CdHg4ZnS6 (cadmium mercury zinc sulfide) [Cm, monoclinic], (010)-oriented surface, 12.2-Å-thick slab / HISS / electron affinity 4.63 eV
Nb3AlC2N2 [P3m1], neutral Nb vacancy (next to 4 C), 32-atom cell / PBEsol / density of states within about 0.4 eV of the Fermi level 0.425 states/eV per atom
Y2GeMoO8 [I-4], La substituting for Y (site 2 of 2), 25% La / HSE06 / lattice constant a 5.141 Å / lattice constant c 11.16 Å / mean distance from the doped site to its 8 nearest neighbours 2.471 Å / change in volume per atom 3.388 %
C14 Co2Ta [P63/mmc, hexagonal], Mn atom occupying a Ta lattice site, substitution level 1/12 / SevenNet-l3i5 (machine-learned potential) / substitution energy 0.65 eV
intermetallic W6Fe7 [R-3m, rhombohedral] / r2SCAN (remark: doubtful) / volume 13.3 Å³ per atom
Re3Ta3S11Cl [P-1, triclinic], dopants on mutually distant sites / r2SCAN+D3(BJ) / density of states within about 0.4 eV of the Fermi level 0.228 states/eV per atom / interaction energy of the pair (negative for attraction) 0.112 eV
intermetallic Hf2In4Ga(100) slab [P4/mbm, tetragonal], 15.0-Å-thick slab / PBEsol / surface energy 1.47 J/m²
Sc4InBiN2 (scandium indium bismuth nitride) [Amm2, orthorhombic] / BEEF-vdW / density of states within about 0.4 eV of the Fermi level 0.494 states/eV per atom
indium monophosphide, film with its surfaces parallel to the (100) planes, with a thickness of about 14 Å / vdW-DF3-opt2 / electron affinity 4.45 eV
Mn3As (manganese arsenide) [P21/m, monoclinic], Ge atom occupying an As lattice site, substitution level 1/8 / r2SCAN+rVV10 (remark: doubtful: the run may have ended in a false, metastable or unconverged electronic or spin state) / density of states within about 0.4 eV of the Fermi level 0.554 states/eV per atom / spin polarisation near the Fermi level -36.40 % / net spin moment of the cell 26.05 μB
Mg3CuAl3Ge2 [P31m], neutral Ge-on-Mg antisite, 27-atom cell / SG4 / density of states within about 0.4 eV of the Fermi level 0.275 states/eV per atom
intermetallic TiPd14Sn [P4/mmm, tetragonal], neutral Pd vacancy (site 2 of 5), 32-atom cell, μi = μi(pure element) / HSE06 (remark: doubtful: it includes the strain energy of another functional's geometry) / formation energy 1.34 eV
intermetallic Pt3Ag5 [P4/mmm, tetragonal], Mg atom occupying an Ag lattice site (site 2 of 3), substitution level 1/20 / r2SCAN+SOC / density of states within about 0.4 eV of the Fermi level 0.641 states/eV per atom
GdSi, (010) film, about 8 Å thick / PBEsol / density of states within about 0.2 eV of the Fermi level 0.962 states/eV per atom / spin polarisation near the Fermi level -35.55 % / largest spin moment on one atom 7.164 μB
In8Te3Se3S2, 2D form / r2SCAN+D3(BJ) (remark: doubtful) / ionization energy 5.97 eV
NaAlP2S6 [Fdd2], neutral Al vacancy, 40-atom cell, from the pure elements / LDA (remark: doubtful: it includes the strain energy of another functional's geometry) / formation energy 5.71 eV
AlInPSb [Cm, monoclinic] / r2SCAN / lattice constant a 27.90 Å / lattice constant b 4.254 Å / lattice constant c 7.375 Å
intermetallic La4Ag3Cu [P4/mmm, tetragonal] / EV93 / density of states within about 0.4 eV of the Fermi level 1.114 states/eV per atom
MgGaAs (magnesium gallium arsenide) [C2, monoclinic] / HSE06 / volume 22.6 Å³ per atom
In5Ga2AlN8 (indium gallium aluminum nitride) [P3m1, trigonal], Zn atom occupying an In lattice site (site 1 of 5), substitution level 1/20 / r2SCAN / lattice constant a 3.379 Å / lattice constant c 22.21 Å / mean distance from the doped site to its 4 nearest neighbours 2.036 Å / change in volume per atom -0.949 %
MgScPd6 [P4/mmm] / WC / density of states within about 0.4 eV of the Fermi level 0.857 states/eV per atom
MgYAlGe2 (magnesium yttrium aluminum germanide) [P3m1, trigonal], (11-20)-oriented surface, 8.5-Å-thick slab / r2SCAN / mean distance to the nearest neighbour 2.626 Å / distance between the film's outermost nuclei 6.767 Å / shortest distance between two atoms 2.499 Å
SrCa4Ag2 [P21/m], (001) surface, 8.2 Å film / MS0 (remark: doubtful: it includes the strain energy of another functional's geometry) / surface energy 0.52 J/m²
intermetallic NbVAl6 [P4/mmm, tetragonal], Ti atom occupying a vanadium lattice site, substitution level 1/4 / HSE06 / density of states within about 0.4 eV of the Fermi level 0.185 states/eV per atom